DFT results

When BaAlF5 (space group C2/c) is calculated with r2SCAN, the energy separation between the two highest valence bands is 0.00 eV.

We ran r²SCAN+rVV10 on cubic (NH4)2PtI6 (space group Fm-3m) and found that its energy separation between the two highest valence bands is 0.00 eV.

When cubic Lu2Pd2O7 (space group Fd-3m) is calculated with r2SCAN, the energy separation between the two highest valence bands is 0.00 eV.

We ran r2SCAN on monoclinic Na3BiO4 (space group P2/c) and found that its energy separation between the two highest valence bands is 0.00 eV.

We ran r²SCAN+rVV10 on Cu6TaNbTe8 (space group P-4m2) and found that its energy separation between the two highest valence bands is 0.00 eV.

We ran r²SCAN+rVV10 on triclinic C18H16N14O2Zn (space group P-1) and found that its energy separation between the two highest valence bands is 0.11 eV.

When La5As2O10Br (space group C2/m) is calculated with r2SCAN, the energy separation between the two highest valence bands is 0.20 eV.

When Ag2HgSeCl2 (space group Cmc21) is calculated with r²SCAN+rVV10, the energy separation between the two highest valence bands is 0.14 eV.

We ran r²SCAN+rVV10 on tetragonal NaLiAg2I4 (space group I-4) and found that its energy separation between the two highest valence bands is 0.00 eV.

We ran r2SCAN on orthorhombic CdSeO4 (space group Pmn2_1) and found that its energy separation between the two highest valence bands is 0.00 eV.

We ran r²SCAN+rVV10 on SrI2 (space group Pnma) and found that its energy separation between the two highest valence bands is 0.00 eV.

When monoclinic LaTiO3Br (space group C2/m) is calculated with r2SCAN, the energy separation between the two highest valence bands is 0.00 eV.